Computed values

1. β-Si3N4, substitutional titanium impurity at the silicon site neighboring the nitrogen vacancy, N site with Si coordination number 3 and average bond distance 1.73 Å, supercell moment 0 μB for charge +1, 1 μB for charge 0: HISS (remark: such values missed their lab check) E_em for electron capture at q = +1 (vertical, if radiative) 3.62 eV, vertical optical transition energy for electron ionization at q = 0 5.29 eV, classical (Franck-Condon) emission energy for radiative hole capture at charge 0 1.33 eV, vertical excitation energy from the VBM to the defect level, initial charge state +1 3.00 eV
2. Ag (Fm-3m), Ca substituting for Ag at the (111) coherent twin boundary: RPBE on rescaled r²SCAN geometries (VASP) (remark: not checked against measurements) segregation energy at the site closest to the fault plane (negative = bound) -0.017 eV
3. cubic BN, substitutional silicon impurity at the boron site neighboring the boron vacancy, charge -2, atom: Si with 4 N at 1.61 to 1.74 Å, part of the defect: PBEsol ΔSCF on r²SCAN geometries (remark: such values missed their lab check; the frozen core may make Si's shifts 10 to 20% too large) Si 2p XPS chemical shift vs. Si on the B site (q = +1) -2.40 eV
4. SiHI2 on the Si-terminated tetragonal MoSi2(112) surface at an initial I coverage of 5.6 atoms/nm², in-plane cell area 1.24 nm²: r²SCAN+rVV10//rev-vdW-DF2 (remark: the same calculation in rev-vdW-DF2 missed its lab check on clean surfaces; the surface itself rearranges; the layer rearranges into a higher form than its reference, and a lower one may exist; an adsorbed state may be short-lived; the search may have missed a lower arrangement of the layer) ΔE_ads relative to the clean surface (positive = weaker adsorption) 1.23 eV